- hydroxylated α-Al₂O₃(0001) surface with 15.3 bridging OH groups per nm², surface Al atom (bonded to 5 O; 1.4 Å below the adsorbate-free surface's top heavy atom) beside the adsorbed product of the step O-MoCl4* + H2O → O-MoCl3(OH)* + HCl (earlier: MoCl5 binds at O-H and loses Cl as HCl), surface concentration Γ = 0.73 nm⁻²: r2SCAN+rVV10 (remark: the product may have lower forms) smallest bonded Al–O distance 1.80 Å, d_max(Al–O) 1.87 Å